PBE+D4 run on AsBNP in P3m1, no. 156 finished: volume = 13.7 Å3/atom
r2SCAN run on Pb2CuZnO4 in P4/mmm, no. 123 finished: volume = 15.8 Å3/atom
rev-vdW-DF2 run on GeTe (germanium monotelluride), sheet finished: ionization potential (IP) = 4.41 eV
r2SCAN run on TaNbC in P3m1, no. 156, +3% (10-10) biaxial strain finished: E(ε) − E(0) = 34.73 meV per atom, direction-averaged in-plane stress σip (positive for tension) = 12.40 GPa